Calculated properties

* cubic CaO(100)/cubic Li2O(111) heterojunction: r2SCAN+rVV10 with HSE06 band edges valence offset (film less substrate) 0.338 eV, conduction offset (film less substrate) -1.02 eV
* cubic NaCl(100)/cubic KZnF3(100) heterojunction: r2SCAN+rVV10 with HSE06 band edges valence offset (film less substrate) 0.613 eV, conduction offset (film less substrate) 0.921 eV
* Fm-3m PbTe(100) on F-43m InSb(100): r2SCAN+rVV10 with HSE06 band edges valence offset (film less substrate) -0.478 eV
* trigonal CaO2H2(0001)/cubic ZrO2(111) heterojunction: r2SCAN+rVV10 with HSE06 band edges valence offset (film less substrate) -0.540 eV, conduction offset (film less substrate) 0.608 eV